LiHg2AlSe4 (I-4) was studied in HSE, where its atomic volume equals 26.0 Å³ per atom. TiW2Mn (P4/nmm) (+1.2% biaxial strain in the (001) plane) was studied in SevenNet-l3i5 (machine-learned potential), where its atomic volume equals 15.0 Å³ per atom.